DFT results

r2SCAN+rVV10 predicts that NaPrSnSeS2 [#156] has a formation energy of -1.49 eV atom⁻¹.